Calculated properties

According to DFT (r2SCAN), TiCu2Al [P4/mmm] has a density of states N(E) averaged over approximately E_F ± 0.2 eV of 0.771 states/eV per atom, an average band velocity magnitude at E_F of 3.612 10⁵ m/s, a polarization-averaged intraband plasma energy of 4.842 eV, a ħω_p,ab of 3.881 eV, a ħω_p,c of 6.342 eV and a direction-averaged ρλ of 8.594 10⁻¹⁶ Ω m².
At the DFT (LDA) level, Y3RuNi2 [P4/mmm] shows a density of states N(E) averaged over approximately E_F ± 0.2 eV of 0.553 states/eV per atom.
At the DFT (r2SCAN) level, TaMo5 [Cmmm] (at p = 15 GPa) shows a density of states N(E) averaged over approximately E_F ± 0.2 eV of 0.458 states/eV per atom.
At the GAM level, SnSiC [Cm] (in the GeSiC lattice) shows a density of states N(E) averaged over approximately E_F ± 0.2 eV of 0.225 states/eV per atom.
At the DFT (LDA) level, TaRu [Cmmm] shows a density of states N(E) averaged over approximately E_F ± 0.2 eV of 0.867 states/eV per atom and an average band velocity magnitude at E_F of 4.561 10⁵ m/s.
At the r2SCAN+SOC level, PbGe [Pmm2] (on the lattice of SnGe) shows a density of states N(E) averaged over approximately E_F ± 0.2 eV of 0.143 states/eV per atom.
According to PBEsol+SOC, CaLaPdAu [Amm2] has a density of states N(E) averaged over approximately E_F ± 0.2 eV of 0.650 states/eV per atom and an average band velocity magnitude at E_F of 4.173 10⁵ m/s.
At the optPBE-vdW level, Ti2HfSn [Cmcm] shows a density of states N(E) averaged over approximately E_F ± 0.2 eV of 0.756 states/eV per atom.
At the DFT (PBEsol) level, Au5Sn [R32] (uniaxially strained by +1.5% along [0001], zero transverse strain) shows a density of states N(E) averaged over approximately E_F ± 0.2 eV of 0.270 states/eV per atom.
According to DFT (PBEsol), SrLaAg2Sb2 [P-3m1] has a density of states N(E) averaged over approximately E_F ± 0.2 eV of 0.384 states/eV per atom, a shear modulus (VRH average) of 30.76 GPa, an isotropic Young's modulus in the Voigt–Reuss–Hill (VRH) scheme of 78.18 GPa, a C11 of 125.3 GPa, a C12 of 49.54 GPa and a C13 of 37.86 GPa.
According to r2SCAN+rVV10, B2Al2P3Sb [R3m] has a density of states N(E) averaged over approximately E_F ± 0.2 eV of 0.214 states/eV per atom.
At the r2SCAN+D3(BJ) level, VMoSe3Te [P3m1] (on the lattice of TaMoSe3Te) shows a density of states N(E) averaged over approximately E_F ± 0.2 eV of 0.147 states/eV per atom, a spin polarization near the Fermi level of 55.44 % and a maximum atom-resolved spin moment of 1.228 μ_B.
According to rev-vdW-DF2, MgGa5 [R32] has a density of states N(E) averaged over approximately E_F ± 0.2 eV of 0.361 states/eV per atom.
At the DFT (r2SCAN) level, Nb3Mo5 [P-4m2] shows a density of states N(E) averaged over approximately E_F ± 0.2 eV of 0.526 states/eV per atom.
At the optB86b-vdW level, TiTaNbRu3 [P3m1] shows a density of states N(E) averaged over approximately E_F ± 0.2 eV of 1.246 states/eV per atom.
At the DFT (LDA) level, AlTiSiN [P63mc] shows a density of states N(E) averaged over approximately E_F ± 0.2 eV of 0.601 states/eV per atom.
At the DFT (LDA) level, TiAl [Pmma] shows a density of states N(E) averaged over approximately E_F ± 0.2 eV of 1.038 states/eV per atom and an average band velocity magnitude at E_F of 2.182 10⁵ m/s.
At the DFT (r2SCAN) level, Ni3Ga2Al [P4/mmm] shows a density of states N(E) averaged over approximately E_F ± 0.2 eV of 0.416 states/eV per atom, a polarization-averaged intraband plasma energy of 6.928 eV, a ħω_p,ab of 7.081 eV, a ħω_p,c of 6.612 eV, a direction-averaged ρλ of 7.692 10⁻¹⁶ Ω m² and a product of resistivity and electron mean free path in the ab plane of 7.468 10⁻¹⁶ Ω m².
At the SCAN level, hcp Zr shows a density of states N(E) averaged over approximately E_F ± 0.2 eV of 0.936 states/eV per atom and an average band velocity magnitude at E_F of 3.283 10⁵ m/s.
At the HSE12s level, GeSn5C2 [R3m] shows a density of states N(E) averaged over approximately E_F ± 0.2 eV of 0.227 states/eV per atom.
According to SCAN+rVV10, B2 MnRh ((110)-plane biaxial strain: +1.6%) has a density of states N(E) averaged over approximately E_F ± 0.2 eV of 0.831 states/eV per atom, an average band velocity magnitude at E_F of 3.992 10⁵ m/s, a spin polarization near the Fermi level of 68.93 %, a maximum atom-resolved spin moment of 3.728 μ_B, an elastic strain energy of 9.505 meV per atom and an avg. in-plane stress (+ = tension) of 5.933 GPa. Experiment gives unstrained MnRh (tetragonal CuAu (L1_0) type, P4/mmm) an ordered moment of 2.3 μB (for Mn, 77 K, neutron diffraction).
According to MS-PBEl, YCoAl2 [Cmcm] (+1.5% uniaxial strain parallel to [100]) has a density of states N(E) averaged over approximately E_F ± 0.2 eV of 0.762 states/eV per atom, an elastic strain energy of 1.402 meV per atom and a uniaxial stress σ (positive in tension) of 1.629 GPa.
At the DFT (LDA) level, Cu3AsTe2Se2 [C2] (+2% uniaxial strain along [001]) shows a density of states N(E) averaged over approximately E_F ± 0.2 eV of 0.411 states/eV per atom.
According to DFT (PBEsol), Sn3Ge2Si3 [P3m1] (at p = 0.5 GPa) has a density of states N(E) averaged over approximately E_F ± 0.2 eV of 0.187 states/eV per atom.